Relaxed structures from a DFT study of Si on C's site at the C core of the basal 90° Shockley partial in SiC (P63mc)

They can include metastable forms and reference structures, such as a clean host or a free molecule. Learned potentials proposed many of the starting structures, and made any amorphous part.

The defect in the dipole's cell (C447Si449, charge -2), relaxed in r2SCAN:
896
Lattice="19.5304 -20.1947 -1.4829 17.7455 20.1947 1.5496 0 0 12.3107" pbc="T T T"
C 19.091 -17.969 -0.009
Si 20.898 -17.348 0.004
C 20.982 -15.451 0.014
C 15.688 -15.422 -0.006
Si 17.465 -14.801 0.004
Si 22.782 -14.836 0.026
C 17.5 -12.907 0.02
C 22.817 -12.925 0.038
Si 15.739 -12.273 0.017
Si 21.046 -12.291 0.032
C 10.43 -10.413 0.02
C 15.737 -10.394 0.029
C 21.054 -10.393 0.043
Si 13.963 -9.773 0.027
Si 19.275 -9.761 0.04
C 8.646 -7.952 0.01
C 13.942 -7.897 0.038
Si 10.417 -7.348 0.028
Si 15.695 -7.253 0.046
C 10.406 -5.505 0.044
C 31.804 -5.316 0.032
Si 6.917 -4.853 -0.012
Si 28.176 -4.577 0.037
C 6.97 -2.995 -0.036
C 33.718 -2.812 0.006
C 28.165 -2.602 0.003
Si 5.292 -2.256 -0.046
Si 31.956 -2.149 -0.014
Si 26.391 -12.322 0.056
C 26.4 -10.399 0.057
Si 24.621 -9.754 0.053
C 19.253 -7.864 0.052
C 24.616 -7.834 0.064
C 29.97 -7.824 0.052
Si 21.024 -7.233 0.06
Si 26.398 -7.181 0.066
C 15.646 -5.371 0.061
C 20.972 -5.341 0.077
C 26.382 -5.258 0.079
Si 12.126 -4.803 0.056
Si 17.393 -4.725 0.071
Si 22.74 -4.695 0.088
C 12.064 -2.917 0.085
C 17.285 -2.833 0.088
C 22.629 -2.801 0.115
Si 10.282 -2.384 0.108
Si 15.483 -2.213 0.085
Si 20.802 -2.187 0.103
Si 26.227 -2.077 0.129
C 15.276 -0.328 0.107
C 20.595 -0.303 0.119
Si 13.434 0.284 0.127
Si 18.792 0.325 0.099
Si 24.055 0.369 0.187
C 25.847 -0.221 0.297
C 9.844 -0.565 0.444
C 8.26 -0.551 1.163
C 29.612 -0.194 1.307
Si 31.401 0.388 1.433
Si 18.24 -17.332 1.528
C 18.326 -15.439 1.542
Si 14.835 -14.774 1.535
Si 7.764 -7.345 1.545
C 7.772 -5.497 1.534
C 4.406 -2.883 1.498
C 30.988 -2.758 1.537
Si 7.869 -2.386 1.469
Si 2.686 -2.216 1.495
Si 34.651 -2.185 1.542
Si 29.202 -2.05 1.503
C 2.877 -0.321 1.475
C 34.85 -0.291 1.507
Si 4.707 0.286 1.468
Si 36.652 0.333 1.533
C 4.925 2.182 1.487
C 31.582 2.277 1.505
Si 6.775 2.763 1.488
Si 33.357 2.884 1.523
Si 28.168 3.023 1.526
C 6.821 4.678 1.52
C 28.182 4.871 1.541
Si 29.951 5.455 1.541
C 12.209 9.782 1.547
Si 10.43 10.438 1.542
Si 15.778 10.411 1.55
C 15.795 12.311 1.535
C 21.093 12.279 1.544
Si 17.579 12.932 1.536
Si 22.866 12.887 1.547
Si 12.238 12.976 1.53
C 17.629 14.822 1.521
C 22.892 14.754 1.534
Si 19.421 15.45 1.524
Si 14.09 15.486 1.512
C 19.521 17.342 1.51
Si 17.784 17.994 1.5
C 23.661 -15.479 1.565
Si 20.112 -14.815 1.553
C 25.493 -12.956 1.592
C 14.859 -12.891 1.552
C 20.152 -12.913 1.567
Si 13.094 -12.267 1.551
Si 18.386 -12.283 1.563
Si 23.718 -12.306 1.581
C 13.089 -10.402 1.563
C 18.39 -10.394 1.575
C 23.728 -10.394 1.589
Si 11.314 -9.8 1.561
Si 16.615 -9.762 1.571
Si 21.945 -9.76 1.586
Si 27.292 -9.75 1.597
C 11.302 -7.942 1.567
C 16.59 -7.873 1.583
C 21.93 -7.854 1.598
C 27.294 -7.819 1.602
Si 13.052 -7.289 1.576
Si 18.354 -7.242 1.592
Si 23.708 -7.213 1.605
Si 29.077 -7.172 1.59
C 13.019 -5.418 1.59
C 18.3 -5.355 1.607
C 23.667 -5.313 1.622
C 29.087 -5.236 1.578
Si 9.535 -4.909 1.586
Si 14.751 -4.746 1.602
Si 20.058 -4.715 1.618
Si 30.917 -4.66 1.568
Si 25.446 -4.648 1.628
C 9.548 -3.085 1.633
C 14.658 -2.855 1.621
C 19.946 -2.822 1.637
Si 12.866 -2.252 1.629
Si 18.138 -2.2 1.626
C 17.953 -0.314 1.634
Si 16.144 0.313 1.627
C 10.525 2.092 1.618
C 15.965 2.208 1.611
C 21.261 2.23 1.631
C 26.433 2.391 1.635
Si 12.317 2.772 1.607
Si 17.719 2.842 1.614
Si 22.996 2.878 1.637
C 12.249 4.68 1.582
C 17.631 4.731 1.596
C 22.93 4.762 1.605
Si 8.629 5.288 1.559
Si 14.031 5.336 1.585
Si 19.391 5.368 1.598
Si 24.67 5.434 1.594
C 8.639 7.224 1.553
C 14 7.246 1.57
C 19.348 7.26 1.58
C 24.648 7.302 1.577
C 29.957 7.323 1.559
Si 12.209 7.867 1.56
Si 17.566 7.883 1.573
Si 22.874 7.897 1.579
Si 28.183 7.927 1.561
C 17.553 9.773 1.557
C 22.857 9.765 1.566
Si 21.089 10.398 1.56
Si 26.398 10.385 1.567
C 25.355 -2.747 1.664
Si 23.493 -2.158 1.66
C 12.601 -0.367 1.692
C 23.23 -0.279 1.711
Si 21.433 0.339 1.664
Si 10.705 0.184 1.841
Si 26.626 0.546 1.88
Si 7.499 0.203 2.834
Si 28.828 0.551 2.81
C 7.002 -2.972 3.027
Si 5.318 -2.254 3.025
C 5.609 -0.365 2.958
C 32.219 -0.261 2.986
Si 2.039 0.316 3.011
Si 34.017 0.35 3.038
C 7.706 2.101 3.003
C 2.234 2.212 3.022
C 29.008 2.397 3.044
Si 4.069 2.809 3.038
C 16.869 17.36 3.039
C 19.093 -17.97 3.065
Si 20.901 -17.351 3.075
C 20.982 -15.452 3.09
C 15.688 -15.422 3.072
Si 17.464 -14.801 3.082
Si 22.782 -14.838 3.101
C 17.5 -12.906 3.098
C 22.816 -12.926 3.115
Si 15.738 -12.273 3.095
Si 21.046 -12.292 3.109
Si 26.393 -12.321 3.131
C 10.43 -10.414 3.097
C 15.737 -10.394 3.107
C 21.054 -10.394 3.121
C 26.401 -10.398 3.133
Si 13.964 -9.773 3.104
Si 19.275 -9.761 3.117
Si 24.621 -9.753 3.131
C 8.648 -7.949 3.088
C 13.942 -7.895 3.115
C 19.253 -7.864 3.129
C 24.616 -7.833 3.142
C 29.97 -7.823 3.13
Si 10.419 -7.348 3.107
Si 15.697 -7.254 3.123
Si 21.024 -7.234 3.138
Si 26.398 -7.181 3.144
C 10.413 -5.504 3.121
C 15.65 -5.373 3.138
C 31.804 -5.316 3.11
Si 6.931 -4.841 3.063
Si 12.14 -4.811 3.135
Si 17.397 -4.726 3.147
Si 28.176 -4.577 3.115
C 33.717 -2.812 3.084
C 28.165 -2.602 3.081
Si 31.955 -2.149 3.064
C 13.289 2.185 3.142
C 34.196 2.241 3.062
Si 9.574 2.7 3.117
Si 15.048 2.828 3.144
Si 30.767 2.946 3.05
C 9.541 4.639 3.105
C 14.957 4.722 3.127
C 20.288 4.74 3.141
C 25.551 4.833 3.134
C 30.813 4.819 3.076
Si 5.942 5.308 3.068
Si 11.333 5.304 3.115
Si 16.725 5.36 3.129
Si 22.04 5.384 3.14
Si 27.305 5.47 3.091
C 11.319 7.23 3.102
C 16.682 7.258 3.114
C 22.003 7.268 3.121
C 27.299 7.328 3.098
Si 9.534 7.867 3.09
Si 14.894 7.879 3.105
Si 20.226 7.886 3.116
Si 25.524 7.916 3.112
C 9.539 9.793 3.082
C 14.885 9.778 3.09
C 20.209 9.767 3.101
C 25.513 9.773 3.107
Si 13.107 10.421 3.084
Si 18.44 10.406 3.094
Si 23.739 10.388 3.102
C 13.123 12.332 3.071
C 18.453 12.299 3.078
C 23.737 12.256 3.089
Si 14.916 12.947 3.07
Si 20.23 12.919 3.08
C 14.964 14.841 3.055
C 20.275 14.802 3.065
Si 22.058 15.422 3.068
Si 16.766 15.465 3.057
C 20.973 -5.341 3.154
C 26.382 -5.258 3.157
Si 22.741 -4.695 3.166
C 12.098 -2.934 3.162
C 17.295 -2.835 3.163
C 22.629 -2.801 3.193
Si 10.329 -2.404 3.187
Si 15.501 -2.215 3.158
Si 20.803 -2.188 3.18
Si 26.227 -2.076 3.207
C 15.321 -0.328 3.163
C 20.597 -0.304 3.197
Si 13.511 0.289 3.173
Si 18.794 0.324 3.175
C 18.624 2.218 3.158
C 23.874 2.26 3.183
Si 20.37 2.853 3.164
Si 25.574 2.972 3.172
Si 24.054 0.369 3.265
C 25.845 -0.221 3.375
C 9.959 -0.578 3.452
C 8.414 -0.556 4.205
C 29.612 -0.194 4.385
Si 7.893 -2.363 4.548
C 2.892 -0.323 4.52
Si 31.401 0.388 4.511
C 17.967 19.891 4.549
Si 18.242 -17.334 4.603
C 23.663 -15.482 4.633
C 18.327 -15.441 4.619
Si 14.835 -14.774 4.613
Si 20.113 -14.817 4.629
C 14.859 -12.892 4.63
C 20.152 -12.915 4.644
Si 13.094 -12.267 4.628
Si 18.386 -12.284 4.64
C 13.09 -10.403 4.64
Si 11.315 -9.802 4.638
Si 16.615 -9.762 4.649
C 11.305 -7.945 4.643
Si 7.766 -7.338 4.623
C 7.777 -5.487 4.611
Si 30.917 -4.659 4.646
C 4.414 -2.893 4.558
C 30.988 -2.758 4.615
Si 2.7 -2.212 4.56
Si 34.653 -2.185 4.617
Si 29.202 -2.05 4.581
C 34.853 -0.291 4.581
Si 4.778 0.257 4.561
Si 36.658 0.331 4.602
C 4.965 2.163 4.565
C 31.581 2.277 4.583
Si 6.839 2.691 4.587
Si 33.357 2.884 4.601
Si 28.168 3.024 4.604
C 6.844 4.642 4.603
C 28.182 4.871 4.619
Si 8.64 5.291 4.632
Si 29.951 5.454 4.619
C 8.642 7.227 4.627
C 14.007 7.254 4.647
C 29.957 7.323 4.637
Si 12.215 7.874 4.637
Si 28.183 7.926 4.639
C 12.211 9.787 4.624
C 17.553 9.774 4.635
C 22.858 9.766 4.644
Si 10.431 10.44 4.62
Si 15.778 10.412 4.627
Si 21.091 10.4 4.637
Si 26.398 10.386 4.645
C 15.795 12.312 4.612
C 21.097 12.282 4.621
Si 17.58 12.933 4.613
Si 22.871 12.891 4.623
Si 12.238 12.976 4.608
C 17.631 14.822 4.598
C 22.903 14.76 4.608
Si 14.089 15.486 4.59
Si 19.423 15.452 4.6
C 19.525 17.343 4.581
Si 17.79 17.995 4.573
C 25.494 -12.956 4.662
Si 23.719 -12.307 4.656
C 18.39 -10.394 4.653
C 23.728 -10.395 4.666
Si 21.946 -9.76 4.663
Si 27.293 -9.75 4.674
C 16.59 -7.873 4.662
C 21.93 -7.854 4.676
C 27.295 -7.819 4.68
Si 13.054 -7.289 4.656
Si 18.354 -7.243 4.67
Si 23.708 -7.214 4.683
Si 29.077 -7.172 4.668
C 13.024 -5.418 4.672
C 18.301 -5.356 4.685
C 23.667 -5.313 4.7
C 29.087 -5.236 4.656
Si 9.542 -4.903 4.663
Si 14.759 -4.748 4.68
Si 20.059 -4.715 4.696
Si 25.445 -4.648 4.706
C 9.564 -3.082 4.697
C 14.68 -2.859 4.697
C 19.948 -2.822 4.716
C 25.354 -2.747 4.742
Si 12.9 -2.252 4.698
Si 18.141 -2.201 4.706
Si 23.492 -2.158 4.738
C 12.736 -0.362 4.713
C 17.957 -0.315 4.713
Si 16.152 0.314 4.706
Si 21.43 0.338 4.744
C 10.589 2.124 4.654
C 15.966 2.209 4.689
C 21.26 2.23 4.71
C 26.433 2.391 4.713
Si 12.355 2.799 4.671
Si 17.72 2.842 4.693
Si 22.995 2.878 4.715
C 12.27 4.7 4.657
C 17.632 4.732 4.674
C 22.93 4.761 4.683
Si 14.044 5.347 4.661
Si 19.392 5.369 4.676
Si 24.67 5.434 4.672
C 19.349 7.261 4.657
C 24.648 7.302 4.655
Si 17.567 7.885 4.651
Si 22.874 7.898 4.657
C 23.228 -0.28 4.789
Si 10.933 0.22 4.768
Si 26.625 0.546 4.958
Si 28.828 0.551 5.889
C 19.095 -17.972 6.14
Si 20.903 -17.356 6.146
C 15.688 -15.423 6.15
Si 6.931 -4.821 6.138
C 7 -2.949 6.102
Si 5.298 -2.232 6.101
Si 31.956 -2.149 6.141
C 5.468 -0.424 6.068
C 32.222 -0.262 6.063
Si 8.301 0.159 6.074
Si 2.044 0.308 6.066
Si 34.02 0.35 6.114
C 7.852 2.079 6.106
C 2.237 2.206 6.089
C 34.198 2.24 6.139
C 29.008 2.397 6.122
Si 4.072 2.803 6.094
Si 30.767 2.946 6.128
Si 5.945 5.307 6.129
C 13.123 12.332 6.15
Si 14.916 12.947 6.148
C 14.964 14.841 6.132
C 20.278 14.801 6.14
Si 22.061 15.425 6.139
Si 16.767 15.465 6.133
C 16.871 17.36 6.113
C 20.984 -15.456 6.165
Si 17.465 -14.802 6.159
Si 22.784 -14.84 6.172
C 17.5 -12.907 6.176
C 22.817 -12.928 6.19
Si 15.739 -12.273 6.172
Si 21.046 -12.293 6.186
Si 26.394 -12.324 6.204
C 10.431 -10.412 6.175
C 15.738 -10.394 6.185
C 21.054 -10.394 6.198
C 26.401 -10.4 6.21
Si 13.964 -9.774 6.182
Si 19.275 -9.762 6.195
Si 24.622 -9.754 6.208
C 8.648 -7.949 6.164
C 13.943 -7.897 6.193
C 19.252 -7.864 6.208
C 24.616 -7.834 6.219
C 29.97 -7.823 6.208
Si 10.422 -7.352 6.18
Si 15.697 -7.255 6.202
Si 21.024 -7.234 6.216
Si 26.398 -7.181 6.222
C 10.419 -5.515 6.188
C 15.651 -5.373 6.218
C 20.972 -5.341 6.233
C 26.382 -5.258 6.235
C 31.804 -5.316 6.188
Si 12.134 -4.797 6.208
Si 17.398 -4.726 6.227
Si 22.74 -4.695 6.244
Si 28.176 -4.577 6.193
C 12.091 -2.911 6.229
C 17.297 -2.835 6.244
C 33.719 -2.812 6.161
C 28.165 -2.602 6.159
Si 10.323 -2.325 6.225
Si 15.504 -2.214 6.24
C 10.164 -0.433 6.242
C 15.328 -0.328 6.249
C 13.288 2.19 6.225
C 18.621 2.217 6.239
Si 9.642 2.76 6.174
Si 15.049 2.831 6.226
Si 20.368 2.853 6.243
Si 25.574 2.973 6.249
C 9.569 4.675 6.17
C 14.96 4.725 6.207
C 20.287 4.739 6.22
C 25.551 4.833 6.212
C 30.813 4.819 6.154
Si 11.351 5.325 6.19
Si 16.727 5.361 6.209
Si 22.039 5.384 6.218
Si 27.305 5.47 6.169
C 11.327 7.243 6.177
C 16.684 7.259 6.191
C 22.003 7.268 6.198
C 27.299 7.329 6.177
Si 9.537 7.866 6.167
Si 14.896 7.883 6.184
Si 20.226 7.887 6.194
Si 25.523 7.917 6.19
C 9.54 9.792 6.16
C 14.886 9.781 6.169
C 20.209 9.768 6.179
C 25.513 9.774 6.184
Si 13.107 10.421 6.163
Si 18.44 10.407 6.172
Si 23.74 10.391 6.18
C 18.453 12.299 6.155
C 23.739 12.26 6.166
Si 20.231 12.92 6.157
C 22.628 -2.801 6.272
Si 20.801 -2.188 6.26
Si 26.226 -2.077 6.285
C 20.593 -0.304 6.278
Si 13.522 0.293 6.261
Si 18.788 0.324 6.259
Si 24.053 0.369 6.343
C 23.873 2.26 6.261
C 25.845 -0.221 6.453
C 29.613 -0.194 7.462
Si 4.673 0.253 7.549
C 4.397 -2.901 7.646
Si 2.684 -2.217 7.638
C 2.833 -0.326 7.616
Si 31.403 0.388 7.588
C 4.944 2.162 7.621
Si 6.821 2.711 7.618
Si 17.793 17.994 7.645
C 17.968 19.889 7.618
Si 18.243 -17.336 7.68
C 23.661 -15.481 7.708
C 18.328 -15.442 7.697
Si 14.835 -14.774 7.69
Si 20.115 -14.818 7.705
C 25.493 -12.954 7.736
C 14.858 -12.891 7.708
C 20.153 -12.916 7.721
Si 13.094 -12.266 7.706
Si 18.386 -12.284 7.718
Si 23.718 -12.306 7.731
C 13.089 -10.402 7.718
C 18.39 -10.394 7.73
C 23.728 -10.395 7.743
Si 11.313 -9.798 7.717
Si 16.615 -9.762 7.727
Si 21.945 -9.76 7.74
C 11.302 -7.94 7.724
C 16.59 -7.873 7.74
Si 7.762 -7.341 7.697
Si 13.052 -7.288 7.731
Si 18.353 -7.242 7.748
Si 29.077 -7.172 7.746
C 7.767 -5.495 7.686
C 13.021 -5.419 7.744
C 29.087 -5.236 7.734
Si 9.528 -4.907 7.705
Si 30.918 -4.66 7.723
C 9.53 -3.093 7.705
C 30.988 -2.758 7.692
Si 7.83 -2.368 7.682
Si 34.655 -2.185 7.694
Si 29.203 -2.05 7.659
C 34.856 -0.292 7.658
Si 10.878 0.282 7.741
Si 36.662 0.329 7.677
C 10.583 2.186 7.719
C 31.582 2.277 7.66
Si 33.358 2.883 7.678
Si 28.168 3.024 7.682
C 6.838 4.652 7.658
C 12.273 4.711 7.737
C 28.182 4.871 7.697
Si 8.641 5.279 7.705
Si 14.045 5.351 7.743
Si 24.67 5.434 7.749
Si 29.951 5.455 7.697
C 8.643 7.22 7.705
C 14.008 7.257 7.725
C 19.348 7.26 7.735
C 24.648 7.302 7.732
C 29.957 7.323 7.714
Si 12.214 7.872 7.719
Si 17.567 7.884 7.729
Si 22.874 7.898 7.734
Si 28.183 7.927 7.717
C 12.21 9.786 7.705
C 17.553 9.773 7.713
C 22.858 9.766 7.72
Si 10.431 10.439 7.699
Si 15.778 10.412 7.706
Si 21.091 10.401 7.715
Si 26.398 10.387 7.721
C 15.795 12.312 7.69
C 21.098 12.284 7.699
Si 17.58 12.933 7.691
Si 22.872 12.897 7.701
Si 12.238 12.976 7.686
C 17.631 14.822 7.674
C 22.903 14.767 7.685
Si 14.09 15.486 7.667
Si 19.425 15.451 7.674
C 19.528 17.341 7.651
Si 27.292 -9.752 7.751
C 21.93 -7.854 7.753
C 27.295 -7.821 7.757
Si 23.708 -7.214 7.76
C 18.3 -5.355 7.765
C 23.667 -5.313 7.778
Si 14.753 -4.744 7.757
Si 20.057 -4.715 7.775
Si 25.445 -4.648 7.784
C 14.667 -2.854 7.775
C 19.945 -2.822 7.796
C 25.354 -2.747 7.82
Si 12.88 -2.242 7.775
Si 18.136 -2.2 7.788
Si 23.492 -2.158 7.816
C 7.981 -0.554 7.753
C 12.697 -0.355 7.802
C 17.946 -0.314 7.8
Si 16.133 0.313 7.8
Si 21.429 0.338 7.823
C 15.958 2.208 7.775
C 21.26 2.23 7.788
C 26.433 2.391 7.79
Si 12.347 2.813 7.755
Si 17.715 2.841 7.774
Si 22.995 2.878 7.793
C 17.63 4.731 7.753
C 22.93 4.761 7.761
Si 19.39 5.368 7.754
C 23.228 -0.279 7.867
Si 26.626 0.546 8.035
Si 28.829 0.551 8.965
C 32.223 -0.262 9.141
Si 7.102 0.211 9.106
C 19.093 -17.971 9.221
Si 20.9 -17.352 9.228
C 20.984 -15.454 9.243
C 15.689 -15.423 9.227
Si 17.465 -14.802 9.237
Si 15.739 -12.273 9.25
C 8.645 -7.949 9.241
Si 6.914 -4.857 9.22
C 6.956 -3.01 9.2
C 33.72 -2.811 9.238
C 28.165 -2.602 9.236
Si 5.268 -2.266 9.183
Si 31.957 -2.149 9.218
C 5.342 -0.369 9.155
Si 2.022 0.311 9.158
Si 34.022 0.349 9.192
C 7.633 2.096 9.195
C 2.23 2.206 9.169
C 34.199 2.24 9.216
C 29.009 2.397 9.2
Si 4.061 2.806 9.163
Si 30.767 2.946 9.205
C 30.813 4.819 9.232
Si 5.941 5.312 9.199
Si 27.305 5.47 9.246
Si 9.534 7.862 9.245
C 9.539 9.79 9.238
C 14.886 9.779 9.248
Si 13.106 10.42 9.242
Si 18.439 10.406 9.249
C 13.123 12.332 9.228
C 18.451 12.298 9.233
C 23.735 12.257 9.244
Si 14.916 12.947 9.226
Si 20.229 12.919 9.234
C 14.965 14.841 9.21
C 20.272 14.799 9.218
Si 22.055 15.42 9.22
Si 16.768 15.465 9.209
C 16.874 17.361 9.189
Si 22.783 -14.838 9.25
C 17.501 -12.907 9.253
C 22.818 -12.926 9.268
Si 21.046 -12.292 9.263
Si 26.392 -12.325 9.283
C 10.43 -10.413 9.253
C 15.737 -10.394 9.263
C 21.054 -10.394 9.276
C 26.4 -10.401 9.288
Si 13.963 -9.772 9.26
Si 19.275 -9.762 9.273
Si 24.621 -9.755 9.286
C 13.941 -7.894 9.271
C 19.252 -7.864 9.286
C 24.616 -7.834 9.297
C 29.97 -7.824 9.286
Si 10.414 -7.338 9.259
Si 15.695 -7.253 9.28
Si 21.024 -7.233 9.294
Si 26.398 -7.182 9.299
C 10.4 -5.489 9.269
C 15.646 -5.371 9.296
C 20.972 -5.341 9.311
C 26.382 -5.258 9.312
C 31.804 -5.316 9.265
Si 12.139 -4.815 9.285
Si 17.393 -4.724 9.305
Si 22.74 -4.695 9.322
Si 28.176 -4.577 9.27
C 12.093 -2.938 9.306
C 17.285 -2.833 9.324
C 22.628 -2.801 9.35
Si 10.302 -2.503 9.286
Si 15.483 -2.211 9.322
Si 20.801 -2.187 9.338
Si 9.485 -0.449 9.342
C 15.279 -0.326 9.344
Si 18.786 0.324 9.339
C 13.261 2.189 9.316
C 18.62 2.217 9.317
C 23.874 2.26 9.338
Si 9.557 2.655 9.265
Si 15.031 2.823 9.31
Si 20.368 2.853 9.321
Si 25.575 2.973 9.327
C 9.533 4.618 9.258
C 14.953 4.719 9.287
C 20.287 4.739 9.298
C 25.551 4.833 9.289
Si 11.328 5.296 9.269
Si 16.722 5.358 9.288
Si 22.039 5.384 9.296
C 11.316 7.226 9.256
C 16.681 7.257 9.27
C 22.002 7.268 9.275
C 27.299 7.329 9.254
Si 14.894 7.881 9.264
Si 20.226 7.886 9.272
Si 25.524 7.917 9.267
C 20.209 9.767 9.255
C 25.512 9.775 9.262
Si 23.738 10.39 9.257
Si 26.227 -2.076 9.362
C 20.592 -0.303 9.356
Si 13.44 0.293 9.365
Si 24.055 0.369 9.42
C 25.846 -0.221 9.53
C 7.915 -0.543 10.539
C 29.613 -0.194 10.539
C 4.391 -2.889 10.735
Si 7.812 -2.379 10.722
Si 2.672 -2.219 10.728
Si 29.203 -2.051 10.736
C 2.824 -0.324 10.719
C 34.853 -0.291 10.74
Si 4.623 0.285 10.712
Si 31.403 0.388 10.665
C 4.906 2.18 10.721
C 31.583 2.277 10.737
Si 6.759 2.771 10.724
Si 14.09 15.486 10.745
C 19.522 17.342 10.736
Si 17.787 17.994 10.728
C 17.957 19.889 10.708
Si 18.242 -17.334 10.76
C 23.655 -15.472 10.795
C 18.328 -15.44 10.775
Si 14.835 -14.774 10.768
Si 20.115 -14.816 10.784
C 14.858 -12.891 10.785
C 20.153 -12.914 10.799
C 25.49 -12.945 10.821
Si 13.093 -12.266 10.784
Si 18.386 -12.284 10.795
Si 23.715 -12.302 10.812
C 13.088 -10.401 10.796
C 18.39 -10.394 10.808
C 23.726 -10.393 10.821
Si 11.312 -9.797 10.793
Si 16.615 -9.762 10.805
Si 21.945 -9.759 10.818
Si 27.291 -9.753 10.83
C 11.299 -7.938 10.798
C 16.589 -7.873 10.817
C 21.929 -7.853 10.831
C 27.294 -7.821 10.835
Si 7.761 -7.348 10.778
Si 13.05 -7.289 10.812
Si 18.353 -7.242 10.825
Si 23.708 -7.214 10.838
Si 29.077 -7.172 10.823
C 7.763 -5.504 10.769
C 13.016 -5.419 10.829
C 18.299 -5.355 10.841
C 29.087 -5.236 10.811
Si 9.52 -4.906 10.823
Si 14.747 -4.743 10.837
Si 30.918 -4.66 10.801
C 30.989 -2.759 10.769
Si 34.652 -2.185 10.774
Si 36.656 0.331 10.763
Si 33.359 2.883 10.756
Si 28.168 3.024 10.759
C 6.815 4.682 10.752
C 12.251 4.685 10.816
C 17.628 4.73 10.831
C 22.93 4.762 10.838
C 28.182 4.871 10.774
Si 8.629 5.276 10.786
Si 14.03 5.338 10.818
Si 19.389 5.367 10.832
Si 24.67 5.434 10.827
Si 29.951 5.455 10.775
C 8.64 7.217 10.783
C 14 7.247 10.802
C 19.347 7.259 10.813
C 24.648 7.302 10.81
C 29.957 7.323 10.792
Si 12.208 7.864 10.795
Si 17.565 7.882 10.807
Si 22.874 7.897 10.811
Si 28.182 7.927 10.794
C 12.208 9.781 10.781
C 17.552 9.772 10.791
C 22.857 9.765 10.798
Si 10.43 10.437 10.776
Si 15.778 10.411 10.784
Si 21.089 10.397 10.793
Si 26.398 10.387 10.799
C 15.795 12.311 10.768
C 21.092 12.278 10.777
Si 17.579 12.933 10.768
Si 22.864 12.886 10.78
Si 12.238 12.975 10.764
C 22.888 14.75 10.767
C 17.63 14.822 10.753
Si 19.422 15.45 10.753
C 23.667 -5.313 10.855
Si 20.056 -4.714 10.852
Si 25.446 -4.648 10.861
C 9.514 -3.081 10.865
C 14.647 -2.852 10.857
C 19.943 -2.821 10.872
C 25.355 -2.747 10.897
Si 12.848 -2.245 10.86
Si 18.132 -2.199 10.864
Si 23.493 -2.158 10.893
C 12.587 -0.364 10.922
C 17.939 -0.313 10.875
C 23.23 -0.279 10.944
Si 16.121 0.312 10.875
Si 21.432 0.339 10.899
C 10.524 2.129 10.874
C 15.956 2.207 10.852
C 21.261 2.23 10.865
C 26.433 2.391 10.868
Si 12.308 2.778 10.85
Si 17.713 2.84 10.851
Si 22.996 2.878 10.87
Si 10.671 0.208 11.103
Si 26.627 0.546 11.112
Si 28.829 0.551 12.042
Si 7.344 0.205 12.098
C 5.497 -0.358 12.226
C 32.22 -0.262 12.219
Si 2.018 0.317 12.257
Si 34.018 0.35 12.271
C 7.656 2.11 12.252
C 2.222 2.211 12.257
C 34.198 2.241 12.295
C 29.009 2.397 12.277
Si 4.045 2.821 12.263
Si 30.767 2.946 12.283
C 9.526 4.632 12.345
C 30.814 4.819 12.309
Si 5.932 5.329 12.291
Si 11.323 5.295 12.348
Si 27.305 5.47 12.324
C 11.315 7.224 12.335
C 16.679 7.255 12.347
C 27.299 7.329 12.332
Si 9.532 7.862 12.323
Si 14.891 7.876 12.34
Si 20.226 7.885 12.349
Si 25.524 7.917 12.345
C 9.538 9.789 12.315
C 14.884 9.776 12.325
C 20.208 9.766 12.334
C 25.513 9.774 12.339
Si 13.106 10.418 12.318
Si 18.439 10.405 12.327
Si 23.738 10.387 12.335
C 13.123 12.331 12.305
C 18.451 12.298 12.311
C 23.734 12.253 12.323
Si 14.915 12.946 12.304
Si 20.228 12.918 12.312
C 14.964 14.841 12.288
C 20.27 14.8 12.298
Si 22.052 15.417 12.301
Si 16.767 15.465 12.289
C 16.871 17.361 12.271
C 13.262 2.179 12.39
C 18.624 2.218 12.392
C 23.874 2.26 12.416
Si 9.538 2.689 12.363
Si 15.032 2.821 12.384
Si 20.37 2.853 12.397
Si 25.575 2.973 12.404
C 14.949 4.716 12.362
C 20.288 4.739 12.375
C 25.552 4.833 12.367
Si 16.72 5.356 12.364
Si 22.04 5.384 12.373
C 22.003 7.268 12.353
C 17.957 19.889 13.794
